Calculations on KRhSe2 (R-3m) (+2% uniaxial strain along [0001], other dimensions held) with r²SCAN yield a mh* (harmonic average over directions) of 1.285 m_e, a strain energy of 1.837 meV atom⁻¹ and a uniaxial tensile stress (negative in compression) of 1.409 GPa. Calculations on Si2H6Zn (P21/c) with rVV10 yield a mh* (harmonic average over directions) of 1.418 m_e. Calculations on TiMg6S8 (Fm-3m, cubic) with PBEsol yield a mh* (harmonic average over directions) of 0.616 m_e, a median of the energy distribution of optical transitions of 5.642 eV, a polycrystalline shear modulus in the Voigt-Reuss-Hill approximation of 44.15 GPa, a Hill-averaged Young's modulus of 109.1 GPa and a C11 of 131.7 GPa. Calculations on SnGe4S3Te2 (R3m) (+0.8% biaxial strain in the (0001) plane) with PBEsol (remark: doubtful: the gap is so narrow that the bands may be inverted) yield a mh* (harmonic average over directions) of 0.189 m_e. Calculations on Cd3HgS2Se2 (R3m, rhombohedral) with r²SCAN yield a mh* (harmonic average over directions) of 0.184 m_e. Calculations on tungsten(VI) chloride (R-3, rhombohedral) (sheared by +2.25% between the [1-100] and [11-20] axes) with mTASK (remark: doubtful) yield a mh* (harmonic average over directions) of 4.425 m_e. Calculations on Pb4SnSe3Te2 (I4mm) with AM05 yield a mh* (harmonic average over directions) of 0.222 m_e. With SCAN, we obtain for Zn5CdSe2Te4 (P3m1, trigonal) a mh* (harmonic average over directions) of 0.306 m_e. Calculations on Al4GaAs2Sb3 (I-4m2, tetragonal) (-1% (001) biaxial strain) with r²SCAN yield a mh* (harmonic average over directions) of 0.201 m_e, a strain energy of 1.696 meV atom⁻¹ and an average in-plane normal stress (+ tensile, − compressive) of -1.014 GPa. Calculations on Cd2Mg2CsAs3 (Pmmm, orthorhombic) with r²SCAN yield a mh* (harmonic average over directions) of 0.343 m_e. Calculations on C4H16Cl6N2Pt (Immm, orthorhombic) (-0.8% [100] uniaxial strain) with WC (remark: doubtful) yield a mh* (harmonic average over directions) of 4.734 m_e. Calculations on Cd3BeMg2S6 (P3m1, trigonal) with r²SCAN yield a mh* (harmonic average over directions) of 0.574 m_e, a polycrystalline shear modulus in the Voigt-Reuss-Hill approximation of 15.90 GPa, a Hill-averaged Young's modulus of 44.01 GPa, a C11 of 80.45 GPa and a C12 of 55.06 GPa. Calculations on Pb2Mg6Se4Te3S (Fmm2) (-3% biaxial strain in the (001) plane) with r²SCAN yield a mh* (harmonic average over directions) of 0.711 m_e, a strain energy of 6.385 meV atom⁻¹ and an average in-plane normal stress (+ tensile, − compressive) of -1.122 GPa. With HSE06+D3, we obtain for C5H4N2O3Se2 (P-1, triclinic) (remark: doubtful) a mh* (harmonic average over directions) of 2.983 m_e. With rev-vdW-DF2, we obtain for Bi4Se4TeS (C2/m, monoclinic) (remark: doubtful: the gap is so narrow that the bands may be inverted) a mh* (harmonic average over directions) of 0.163 m_e. With r2SCAN+D4, we obtain for C4H8N10O8 (P-1, triclinic) (remark: doubtful) a mh* (harmonic average over directions) of 6.840 m_e.